Simulation summary

crystal  symmetry  case  functional  remark  result
the reaction cyclo[CH(SiCl)CHCHCHCH]* → cyclo[CH(Si)CHCHCHCH]* + Cl* on Co/Si-terminated CoSi(100)  -  -  optB88-vdW//rev-vdW-DF2  not checked against measurements  energy change of the surface reaction, each species adsorbed on its own 0.30 eV
CoSi2(111) (bare, Si-Co-Si termination)  -  C atom (bonded to O, and to Co of the surface) of intact adsorbed CO, coverage 0.91 per nm²  r2SCAN on r2SCAN+rVV10 geometries  -  ground-state Bader charge of C 0.85 e; Bader charge on C in the core-hole state, including the charge of the hole 0.18 e; gain in QTAIM electron population of the adsorbate due to the core hole (exaggerates the charge transfer) 1.08
gas-phase dissociation GeMe3(OCH2CF3)⁻ → GeMe3 + OCH2CF3⁻  -  -  ωB97M-V//ωB97X-D3(BJ)  not checked against measurements; the ion is at best metastable; a dipole-bound anion wouldn't show in this basis  ΔE_diss(0 K) 0.98 eV
splitting of CH3CHCHN(CH3)CH3* into N(CH3)2* + CH3CHCH* on the mixed nickel/silicon-terminated NiSi(111) surface  -  -  harmonic transition-state theory on r2SCAN+rVV10//rev-vdW-DF2  the same calculation in rev-vdW-DF2 missed its lab check on barriers  log10 of the forward rate constant in s⁻¹ at 200 °C 4.8; log10 of the forward rate constant in s⁻¹ at 300 °C 6.4; log10 of the forward rate constant in s⁻¹ at 400 °C 7.6; log10(k_rev/s⁻¹) at 300 °C, per site at unit coverages -5.3; reactive sticking coefficient at 300 °C (log10) 0.0
the reaction Cu(iPr-amd)* → Cu(CH3CH(CH2)NC(CH3)NCH(CH3)CH3)* + H* on Al-terminated θ-CuAl2(001) precovered with 21.9 Cu per nm²  -  1.83 nm² cell, iPr-amd: N,N'-diisopropylacetamidinate  harmonic transition-state theory on r2SCAN+rVV10//rev-vdW-DF2  the same calculation in rev-vdW-DF2 missed its lab check on clean surfaces' barriers; the surface itself rearranges; counts from the reactant's rearranged layer; the top may be too high, as its layer is in a higher form than the reactant's; the layer is metastable; may be too fast, as any rise to the separated fragments isn't counted  reactive sticking coefficient at 300 °C (log10) 0.0
V_O–2H complex near the interface of a-Al2O3 on a-InGaZn4O7  -  6.4 Å into the amorphous InGaZn4O7 from interface 1  HSE06  one site in one model; a metastable level; the glass itself may hold the carrier; this method missed its lab check  trap energy ET − EV for the +1/0 transition, with respect to the a-InGaZn4O7 valence band 1.85 eV
In-Ga-Zn oxide (amorphous, 3:1:2 metal atomic ratio)  -  In atom (bonded to 5 O; 2.94 Å from the defect) at an O vacancy holding one H (charge +1; as H on metal; the missing O was bonded to 2 In and 2 Zn; nearest metals Zn at 1.9 Å, In at 2.1 Å, In at 2.9 Å, Zn at 3.1 Å and Ga at 3.1 Å)  HSE06 on r2SCAN geometries  such values missed their lab check, which had only other elements; a learned potential made the glass  ¹¹⁵In quadrupolar coupling constant C_Q 267 MHz
perfect crystal of bcc Mo  -  pulled normal to (321) at 0 K with the lateral lattice held and no shear, in its smallest cell, which allows no slip  r2SCAN  not checked against measurements  ideal tensile strength (maximum normal stress) 44.6 GPa
SiH3SiHSiH3* → SiH3SiH* + SiH3* on Si-terminated RhSi(011) (MnP type, lattice parameters b < a < c)  -  -  harmonic transition-state theory on RPBE//rev-vdW-DF2  -  log10(k_rev/s⁻¹) at 300 °C, per site at unit coverages 5.0
4H-SiC(0001), with one H on each top Si atom, after adsorbing 4.1 HF per nm²  -  removal of one surface atom as CF4(g), 0.98 nm² cell  HSE06//r2SCAN+rVV10  not checked against measurements; a rebuilt layer, which a real surface needn't reach; an upper bound; on the hexagonally stacked one of this polytype's two terraces  E_removal (easiest site found, any ligands from the surface) 10.30 eV
a-Si3N4 surface bearing 4.3 NH2 groups and 4.3 NH groups per nm²  -  reaction N-H* + SiCl4 → N-SiCl3* + HCl, 1.16 nm² cell  ωB97M-V//r2SCAN+rVV10  not checked against measurements; its edge-sharing tetrahedra may be unusually reactive; one patch of a glass that a learned potential made; the adsorbed by-product has given its proton to another atom; the slab has a lower form  energy of the adsorbed products relative to the separated reactants -1.90 eV; gaseous product desorption energy 1.26 eV
intermediate local minimum on the potential energy surface for the gas-phase addition MoOF4 + BH3 → MoH(BH2O)F4  -  singlet, with both the old and the new bonds  ωB97X-D3(BJ)  -  relative entropy at 298 K and 1 bar (vs. separated reactants) -143.4 J/(mol K); Mo–B distance for the extra bond between the two reactants 2.44 Å; Mayer bond order of the additional Mo–B bond between the two reactants 0.28; net Hirshfeld charge on the first reactant moiety 0.12 e
the reaction C2H5* → C2H4* + H* on Al/Rh-terminated RhAl(110)  -  -  harmonic transition-state theory on rev-vdW-DF2  this method missed its lab check on barriers  log10 of the forward rate constant in s⁻¹ at 200 °C 8.2; log10 of the forward rate constant in s⁻¹ at 300 °C 8.8; log10 of the forward rate constant in s⁻¹ at 400 °C 9.3; log10(k_rev/s⁻¹) at 300 °C, per site at unit coverages 3.8
monoclinic gallium(III) oxide  -  N atom occupying an O lattice site, threefold (two tetrahedral Ga neighbors) O site, neutral, 1 unpaired electron, 1e20 defects/cm³  r2SCAN + T-matrix and Boltzmann transport  this method missed its lab check; leaves out scattering by the defect's spin or reorientation  mean phonon relaxation rate due to defect scattering at 1.5 THz 0.095 ns⁻¹; mean phonon relaxation rate due to defect scattering at 2 THz 0.32 ns⁻¹; mean phonon relaxation rate due to defect scattering at 3 THz 1.3 ns⁻¹; mean phonon relaxation rate due to defect scattering at 4 THz 6.7 ns⁻¹; mean phonon relaxation rate due to defect scattering at 6 THz 22 ns⁻¹
a-HfO2 (6.7 OH/nm²)  -  reaction O-H* + MoO2Cl2 → O-MoO2Cl* + HCl at a full inhibitor layer of acetylacetone (enol) (bound by Hacac + OH* → C5H7O2* + H2O; 3.3 per nm²), less one molecule per cell,, 1.19 nm² cell, gas at 10 Pa  transition-state theory on ωB97M-V//r2SCAN+rVV10  not checked against measurements; from a constrained structure, not a true saddle; one patch of a glass that a learned potential made; the products lie above the transition state; with estimated vibrations  log10(net TOF / s⁻¹) at 250 °C, without competing reactions 4.2; log10(net TOF / s⁻¹) at 400 °C, without competing reactions 4.0; log10(net TOF / s⁻¹) at 550 °C, without competing reactions 3.6
Al2O3 (aluminum oxide)  R-3c  corundum-type structure, in shear on (01-12) along [0-111], other stresses relaxed  RPBE  not checked against measurements  critical engineering shear strain at the stress peak 15.8 %
O(2×2)/Ru(0001) surface with hcp-site O at 1/4 ML coverage  -  Cl atom (in Cl2Si; bonded to Si, and to Ru of the surface) of reacted SiCl4 (split into Cl2Si (on O and Ru) and 2 × Cl (on Ru)), coverage 0.99 per nm²  PBEsol ΔSCF on r2SCAN+rVV10 geometries  not checked against measurements; other products may be lower  Cl 2p3/2 core-level shift (CLS) from Cl bound to Si in gas-phase SiCl4 after conversion to the vacuum scale by adding the adsorbate-free surface's work function -2.57 eV
Nb (niobium metal)  Im-3m  Zn on Nb's site at the coherent twin boundary on (112), after sliding sideways from the ideal structure  r2SCAN  -  Bader charge on Zn at the site closest to the fault plane -0.70 e; nearest-neighbor distance of Zn on the site nearest the fault plane 2.815 Å; Q_Bader(Zn), far from the fault -0.72 e; Zn nearest-neighbour distance far from the fault plane 2.857 Å; relaxation volume Ω_rel in the bulk-like region distant from the fault -3.8 Å³
F_O in an amorphous-HfO2 stack with TiN(001) electrodes on both sides  -  2.0 Å from the electrode's outer plane at interface 1, at a site bonded to 2 Hf + 1 Ti, 8.6×10¹³ per cm²  LAK  one site in one model; not checked against measurements  defect formation energy at the electrode Fermi level, referenced to F2 and O2 molecules 0.59 eV
In-Ga-Zn oxide (amorphous, 1:1:4 metal atomic ratio)  -  O atom (bonded to 4 Zn at 1.89 to 2.08 Å), defect-free, quenched sample 4  HSE06 on r2SCAN geometries  such values missed their lab check; a learned potential made the glass  ¹⁷O C_Q 2.15 MHz
amorphous In-Ga-Zn oxide (In:Ga:Zn = 1:4:1)  -  Ga atom (bonded to 4 O; 3.74 Å from the defect) at interstitial H (charge -1; as a hydroxyl; nearest metals Ga at 2.6 Å, In at 2.7 Å, In at 2.8 Å, In at 2.9 Å and Zn at 2.9 Å)  HSE06 on r2SCAN geometries  such values missed their lab check; a learned potential made the glass; metals trap two of the electrons, and in HSE06 such forms are almost never as stable as charge +1; includes a lasting rearrangement of the glass; the sign means little, as η is near 1  ⁷¹Ga QCC (C_Q) -15.3 MHz
Zn(C2H5)(dmap) adsorbed on Ni(111)  -  dmap: 1-dimethylamino-2-propoxide  detailed balance with unit sticking on rev-vdW-DF2  this method missed its lab check on binding energies  log10 of the thermal desorption rate constant k_des in s⁻¹ at 200 °C -5.0; log10 of the thermal desorption rate constant k_des in s⁻¹ at 300 °C -0.8; log10 of the thermal desorption rate constant k_des in s⁻¹ at 400 °C 2.0
3C-SiC:In (F-43m, [In] = 1.5×10²¹ cm⁻³, 3.12% of C sites)  -  periodic array of neutral dopants, at the undoped r2SCAN lattice, no spin-orbit coupling  HSE06 on r2SCAN geometries  not checked against measurements  computed mean energy of the second-lowest majority-spin In p level in the gap (above the valence band edge) 1.78 eV; computed bottom of the second-lowest majority-spin In p level in the gap (above the valence band edge) 1.78 eV; computed top of the second-lowest majority-spin In p level in the gap (above the valence band edge) 1.78 eV; filling of the second-lowest majority-spin In p level in the gap 100 %; share on In of the second-lowest majority-spin In p level in the gap 30 %
homogeneous gas reaction in which Ta(CH3)3Cl2 and SiH2Cl2 swap ligands to yield Ta(CH3)2Cl3 and SiH2ClCH3  -  -  r2SCAN-D4//ωB97X-D3(BJ)  not checked against measurements  enthalpy barrier at 298 K with respect to the free reactants on the singlet potential energy surface 138.1 kJ/mol